Task: estimate the rev-vdW-DF2 result for H2O on Si-terminated tetragonal WSi2(112) with 14.5 preadsorbed O atoms per nm² (A = 1.24 nm²) (remark: the surface itself rearranges; the layer rearranges into a higher form than its reference, and a lower one may exist; the layer has a lower arrangement that the search missed; may include a further rebuilding of the surface).
Answer: nearest-neighbour O_ads–Si_surf distance 1.84 Å and max. O-H bond length (adsorbate) 1.03 Å